Computed values

CCSD(T)//ωB97X-D3(BJ) predicts that gaseous InMe2(SH) (name: dimethyl(sulfanyl)indium) (remark: not checked against measurements) has a first vertical ionization energy of 9.28 eV, a first adiabatic ionization energy of 8.64 eV, an EA (adiabatic) of 0.64 eV and a vertical detachment energy of the anion of 1.45 eV.